Calculated properties

formula; symmetry; system; theory; greatest distance moved by any host atom [angstrom]
BaSbAs2; C2/m; neutral interstitial C atom (C_i), simulation box of 32 atoms; r2SCAN meta-GGA; 0.980
LiLaC2O6; C2/c; neutral native O interstitial (O_i), simulation box of 40 atoms; r2SCAN meta-GGA; 0.835
Mg3Ir2RhSn3; P-62m; neutral native Rh interstitial (Rh_i), simulation box of 27 atoms; r2SCAN meta-GGA; 0.779
Mg3Y3Au2Ga; P-62m; neutral native Ga interstitial (Ga_i), simulation box of 27 atoms; r2SCAN meta-GGA; 0.803